Formula; Symmetry; Case; Method; Remark; Result
HfO2 (amorphous, 6.7 surface OH per nm²); -; "surface O atom (bonded to 3 Hf, and to Hf of the adsorbate; 3.6 Å below the adsorbate-free surface's top heavy atom; one of 2 alike) beside intact adsorbed Hf(OMe)4, at a coverage of 0.84/nm²"; PBEsol ΔSCF on r²SCAN+rVV10 geometries; "its lab check passed, but had no case like this; one small patch, and a learned potential made the glass"; "O 1s binding energy (referenced to the vacuum level of the adsorbate-free surface, calibrated to one measured line) 534.87 eV; O 1s binding energy shift relative to the substrate peak 0.36 eV"
amorphous InGaZnO4 (cooled at 270 K/ps); -; Ga atom (bonded to 5 O at 1.82 to 2.02 Å), defect-free, quenched sample 7; LAK on r²SCAN geometries; "such values missed their lab check; a learned potential made the glass"; ⁷¹Ga quadrupole coupling C_Q (eQV_zz/h) -11.0 MHz
Mg-Zr co-doped wurtzite GaN with 25% Mg and 25% Zr on the cation sites; -; σ = 0, single SQS configuration, Ga24Mg12Zr12N48; hybrid DFT (HSE06); the same calculation in r2SCAN+rVV10 missed its lab check; "ordinary component of the high-frequency dielectric tensor, E ⊥ c 5.43; electronic dielectric constant along [0001] 5.59"
trimethylsilylated α-cristobalite SiO2(101) (2.4 OSiMe3/nm², 2.4 OH/nm²); -; "O atom (bonded to C and Si of the surface; accepting an H bond from O) of reacted atomic O (turned into CH3O (with CH3 from the slab, on Si)), at a coverage of 0.61/nm²"; HSE06 ΔSCF on r²SCAN+rVV10 geometries; "its lab check passed, but had no case like this; one of several forms of this termination; other products may be lower"; "O 1s binding energy (referenced to the vacuum level of the adsorbate-free surface, calibrated to one measured line) 537.33 eV; O 1s binding energy shift relative to the substrate peak 0.10 eV"
tetragonal (P42/nmc) HfO2 with Sn on 3.12% of the cation sites and uncompensated vacancies on 1.56% of the O sites; -; stress-free, one quasi-random Hf31SnO63 cell; DFT-PBEsol; "the same calculation in r2SCAN+rVV10 missed its lab check; the cell is held, and may deform if free; linear only in small fields; functionals disagree widely"; "mean strain-clamped static permittivity, electronic plus ionic 115.1; smallest principal static relative permittivity, strain-clamped 19.6; intermediate principal static κ at fixed strain 86.0; maximum principal value of the clamped static dielectric tensor (constant strain) 239.8"
the gas-phase dissociative ionization e⁻ + GaCl3(NCMe) → GaCl3 + MeCN⁺ + 2 e⁻; -; NCMe: acetonitrile; PBE0-D3(BJ)//ωB97X-D3(BJ); not checked against measurements; thermochemical onset at 0 K 12.69 eV
α-AlF3; No. 167; Cl_i defect; DD-RSH-CAM; "a lower state may be missing; the guest may have taken a host atom's site; this method missed its lab check on levels"; "ZPL energy for hole capture by the -1 charge state 9.05 eV; lattice relaxation energy for hole capture by the -1 charge state 4.16 eV; photoluminescence peak energy for radiative recombination of a valence-band hole with the defect in charge state -1 4.89 eV; full width at half maximum of the emission band at 300 K for hole capture at charge -1 1.18 eV"
reaction MoCp2* → Mo(cyclo[CCHCHCHCH])(Cp)* + H* on Mo/N-terminated β-Mo2N(001); -; -; optB88-vdW//rev-vdW-DF2; the same calculation in rev-vdW-DF2 missed its lab check; forward barrier Ea,fwd, referenced to the adsorbed reactant 0.29 eV
amorphous In-Ga oxide (In:Ga = 3:1); -; "O atom (of a hydroxyl; neighbours Ga at 1.92 Å (which has 5 O), In at 2.14 Å (6 O), In at 2.25 Å (6 O); H at 1.021 Å; 1.02 Å from the defect) at interstitial H (charge +1; as a hydroxyl; nearest metals Ga at 2.4 Å, In at 2.5 Å, Ga at 2.5 Å, In at 2.5 Å and In at 2.6 Å), 1 eV broadening, energy scale calibrated to ZnO's measured peak"; r²SCAN with half a core hole; "not checked against measurements; a learned potential made the glass; the structure isn't a minimum in HSE06"; "peak absorption cross section at the oxygen K edge (1st peak out of 2) 0.66 Mb; X-ray absorption cross-section σ at the 2nd of 2 O K-edge peaks 1.52 Mb"
the reaction MoCl5(g) + 5 SiH(CH3)3(g) → Mo(s) + 5 SiCl(CH3)3(g) + 5/2 H2(g); -; -; ωB97M-V with measured sublimation enthalpies; this method missed its lab check; reaction enthalpy at 298 K -6.42 eV
transfer of the cyclo[C(CH2CH2)CHCHCHCHCH] ligand from Ru(cyclo[C(CH2CH2)CHCHCHCHCH])(chd)* to the Ru(10-15) surface, leaving Ru(chd)*; -; chd: 1,3-cyclohexadiene; harmonic transition-state theory on rev-vdW-DF2; "this method missed its lab check on barriers; a bond is so stretched that an adsorbate may be little more than its pieces; no saddle, and the path may rise further"; "base-10 logarithm of the forward reaction rate constant in s⁻¹ at 200 °C 12.1; base-10 logarithm of the forward reaction rate constant in s⁻¹ at 300 °C 12.2; base-10 logarithm of the forward reaction rate constant in s⁻¹ at 400 °C 12.2"
H2O* + O* → 2 OH* on the Al/Ni-terminated NiAl(110) surface; -; -; harmonic transition-state theory on RPBE//rev-vdW-DF2; -; "log10 k_fwd (s⁻¹ per site, unit coverages) at 200 °C 9.2; log10 k_fwd (s⁻¹ per site, unit coverages) at 300 °C 9.7; log10 k_fwd (s⁻¹ per site, unit coverages) at 400 °C 10.1; log10 kb (s⁻¹ per site, unit coverages) at 300 °C 9.7"